Calculated properties

formula; space group; case; functional; remark; result; experiment
TiN; P-6m2; on the lattice of MoN; MS2; -; net magnetic moment μ 0.4 μB per atom; -
Nb2GaC MAX phase; P63/mmc; +1% uniaxial strain along [0001]; PET-OMAD-S (machine-learned potential); -; "strain energy Es 0.801 meV/atom; uniaxial stress (+ tensile, − compressive) 1.859 GPa"; -
yttrium ruthenium tin germanide (Y3RuSn3Ge2); P-62m; -; DFT (LDA); -; mean density of states in a window of roughly ±0.2 eV centred on EF 0.552 states/eV per atom; -
intermetallic Ta2NbWCo8; P-4m2; -; SevenNet-0 (machine-learned potential); -; enthalpy of formation -0.2 eV per atom; -
silver copper aluminum sulfide (AgCuAl2S4); I-42m; P = 10 GPa; SOGGA; -; hole effective mass (harmonic mean over directions) 0.526 m_e; -
BaMg2Pd; Cmcm; -; PET-OMat-S (machine-learned potential); -; "VRH shear modulus G 18.51 GPa; aggregate Young's modulus Y (VRH) 46.84 GPa; ν_VRH 0.265; longitudinal wave speed cL in a polycrystal 3.642 km/s; polycrystalline shear wave velocity 2.058 km/s; Debye temperature derived from elastic moduli 225.1 K"; -
TiCo; Pm-3m; -; vdW-DF; doubtful; net magnetic moment μ 0.4 μB per atom; -
copper gallium manganese selenide (CuGa4MnSe8); R3m; +4.5% biaxial strain parallel to (0001), zero out-of-plane strain; DFT (r2SCAN); -; "mean density of states in a window of roughly ±0.4 eV centred on EF 0.193 states/eV per atom; spin polarization near the Fermi level 71.76 %; largest local magnetic moment (spin contribution) 4.184 Bohr magnetons; strain energy Es 41.65 meV/atom; average of the two in-plane principal stresses (tension taken as positive) 6.184 GPa"; -
strontium lanthanum silver selenide (SrLaAgSe3); C2/m; (010) plane strained biaxially by +0.75%; HSEsol; -; computed bandgap 1.7 eV; -
ordered Sc0.8Ga0.2N; I-4m2; keeping the In4GaN5 lattice; DFT (r2SCAN); -; "⟨dNN⟩ 2.114 Å; average Sc-site bond length (4 nearest neighbors) 2.143 Å"; -
BeMnSe2; I-42d; -; DFT (r2SCAN); -; "absorption edge at α = 10 μm⁻¹ 3.006 eV; 589 nm reflectivity 21.36 %; 589 nm refractive index 2.719; optical constant k at λ = 589 nm 0.000; 193 nm refractive index 2.423; optical constant k at λ = 193 nm 1.391"; -
Cd2OSe; P-4m2; -; hybrid DFT (HSE06); -; atomic volume 21 Å³/atom; -
barium gallate; Pnma; -; MN12-SX; -; computed direct band gap 3.932 eV; -
CuPdSn6; R-3; -; DFT (PBEsol); -; atomic volume 23 Å³/atom; -
Y3Ru2In; P4/mmm; -; PET-MAD-S 1.6 (machine-learned potential); without LO-TO splitting; highest Γ-point phonon frequency 216 1/cm; -
intermetallic Au3Cu2; P-3m1; under uniaxial strain of +3.6% in the [11-20] direction; DFT (r2SCAN); -; computed bandgap 0.0 eV; -
intermetallic Pd8Al; I4/mmm; P = 6 GPa; DFT (r2SCAN); -; atomic volume 14 Å³/atom; -
Sr2Mo2CP2; C2/m; +2% biaxial strain in the (100) plane; DFT (PBEsol); -; "mean density of states in a window of roughly ±0.2 eV centred on EF 0.695 states/eV per atom; strain energy Es 5.497 meV/atom; average of the two in-plane principal stresses (tension taken as positive) 2.242 GPa"; -
Pb3SiC6; R3m; -; r²SCAN+rVV10; -; mean density of states in a window of roughly ±0.2 eV centred on EF 0.269 states/eV per atom; -
Hf6P3S2Se4; C2/m; -; BEEF-vdW; -; computed bandgap 0.0 eV; -
VMnGaC; P63mc; -; DFT (PBEsol); -; atomic volume 11 Å³/atom; -
B20 manganese monosilicide; P213; uniaxially strained by +1.5% along [001], zero transverse strain; DFT (PBEsol); -; computed bandgap 0.0 eV; unstrained MnSi (P213): band gap 0 eV (a metal, no gap)
intermetallic MgYIr4; F-43m; -; DFT (r2SCAN); -; atomic volume 17 Å³/atom; -
intermetallic Ru3Ir3Co; Cm; 120° spin spiral; BLYP; -; net magnetic moment μ 0.0 μB per atom; -
AgLaO2; R-3m; -; SevenNet-0 (machine-learned potential); -; "elastic tensor component C44 10.30 GPa; ν_VRH 0.380"; -
lithium niobium oxide (Li7Nb12O24); P-1; -; DFT (PBEsol); -; atomic volume 11 Å³/atom; -
titanium niobium molybdenum nitride (TiNbMo2N4); P-3m1; -; MACE-MPA-0 (machine-learned potential); -; "VRH shear modulus G 124.2 GPa; aggregate Young's modulus Y (VRH) 330.6 GPa; elastic tensor component C11 551.1 GPa; elastic tensor component C12 243.5 GPa; elastic tensor component C13 220.3 GPa; elastic tensor component C33 468.3 GPa"; -
Hf3PtSe8; P1; -1% biaxial strain in the (001) plane; SevenNet-l3i5+D3(BJ) (machine-learned potential); -; atomic volume 23 Å³/atom; -
PrSCl; P4/nmm; +3.6% shear strain between [110] and [001]; B3LYP; -; net magnetic moment μ 0.7 μB per atom; -
potassium iron sulfide (KFe2S2); I4/mmm; -; r²SCAN+rVV10; -; mean density of states in a window of roughly ±0.2 eV centred on EF 0.351 states/eV per atom; -
Sc4ZrFe5; P4/mmm; at 6 GPa; hybrid DFT (HSE06); doubtful; net magnetic moment μ 0.8 μB per atom; -
LuAuAg; I4mm; -; DFT (PBEsol); -; "elastic tensor component C13 80.75 GPa; elastic tensor component C33 204.6 GPa; elastic tensor component C44 48.61 GPa; ν_VRH 0.321; longitudinal wave speed cL in a polycrystal 3.540 km/s; polycrystalline shear wave velocity 1.817 km/s"; -